1. cubic ordered Cs₀.₂₅K₀.₇₅Br [Pm3̄m]: DFT-PBE transverse speed of sound in a polycrystal 1.521 km/s, elastic Debye temperature 145.7 K